LDA+SOC gives ordered AlP0.5As0.5 (space group P3m1) (+2.4% (0001) biaxial strain, out-of-plane dimension fixed) a calculated minimum direct band gap of 1.457 eV.

HSEsol gives tetragonal PtS (under an applied pressure of 3 GPa) a calculated energy gap of 1.58 eV. Measurements on PtS (P42/mmc) at ambient pressure find an optical gap of 0.8 eV (300 K, direct).

HSE06 predicts that CaRu2Al3 (space group P4/mmm) has a volume of 16.3 Å³ per atom.

PBEsol predicts that HfAuCuIn (space group F-43m) has a min. optical phonon freq. at Γ (imag. as negative) of 105.3 1/cm, a total EPC strength λ of 0.435 and a mean free path l_e of conduction electrons at 300 K of 6.645 nm.

PET-OMat-S (machine-learned potential) predicts that YLuO3 (space group R32) has a min. optical phonon freq. at Γ (imag. as negative) of 124.0 1/cm, a mean κ_lat (T = 300 K) of 8.627 W m⁻¹ K⁻¹, a κ_L perpendicular to c at 300 K of 8.707 W m⁻¹ K⁻¹, a c-axis phonon thermal conductivity κ_ph at T = 300 K of 8.468 W m⁻¹ K⁻¹ and a mean phonon thermal conductivity κ_ph at 300 K, excluding phonon-isotope scattering of 8.629 W m⁻¹ K⁻¹.

SevenNet-l3i5 (machine-learned potential) predicts that Nb4Rh (space group I4/m) has a bulk modulus K of 179 GPa.

HSE06 predicts that Mg4ScAg (space group P4/mmm) has a bulk modulus K of 48 GPa.

PET-MAD-S 1.6 (machine-learned potential) gives In5GaAs3PSb2 (space group P1) (+1.2% biaxial strain parallel to (010)) a volume of 29.3 Å³ per atom.

vdW-DF3-opt2 gives NaAgCdSnS4 (space group I-4) a formation energy per atom of -0.63 eV per atom.

RS-DDH gives Sr2As2O2S3 (space group C2/m) a calculated minimum direct band gap of 1.985 eV.

TPSS gives Mg3GeO (space group Pm-3m) a volume of 15.2 Å³ per atom.

r2SCAN+D3(BJ) gives NbPtS2Se2 (space group P-3m1) a crystal density of 6.778 g cm⁻³, a ⟨d_NN⟩ of 2.494 Å, a unit-cell edge length a of 3.543 Å, a lattice parameter c of 11.50 Å and a ⟨d_NN⟩ (Nb site, 6-fold coordination) of 2.509 Å.

PBEsol gives LiTlC (space group F-43m) a formation energy per atom of 0.76 eV per atom.

r2SCAN gives scheelite-type ScVO4 (space group I41/a) (-0.75% biaxial strain parallel to (001)) a min. optical phonon freq. at Γ (imag. as negative) of 182.0 1/cm, an average electronic part of the relative permittivity of 5.524, a n_avg (long-wavelength limit, mean over directions) of 2.350 and a signed birefringence (n_ε − n_ω) of -0.166.

r2SCAN+rVV10 gives Ru2NiCu (space group R-3m) (remark: doubtful: it includes the strain energy of another functional's geometry) a formation energy per atom of 0.25 eV per atom.

HSE06 predicts that FePdPt2 (space group P4/mmm) (uniaxial ε_[110] = +1.5%, ε_⊥ = 0) has a calculated energy gap of 0.00 eV.